Calculated properties

Q: What does LDA give for monoclinic HgCdZnSe$_2$Te in Cm (remark: doubtful: it includes the strain energy of another functional's geometry)?
A: The alloy formation enthalpy from the P3m1 parent compounds Cd$_2$HgSe$_2$Te and Zn$_2$HgSe$_2$Te is -0.381 meV atom⁻¹.